Si (silicon) in Fd-3m, ordered substitutional alloy with Ga occupying 1/16 of the Si sites, electrically neutral F-43m cell of Si15Ga, shear loading along [11-2] on (111), fully relaxed apart from the imposed shear | r²SCAN | interatomic distance of the most elongated Si-Ga neighbor pair at 38.5% applied shear strain 2.503 Å | interatomic distance of the most elongated Si-Ga neighbor pair at 42% applied shear strain 2.511 Å | interatomic distance of the most elongated Si-Ga neighbor pair at 45.5% applied shear strain 2.523 Å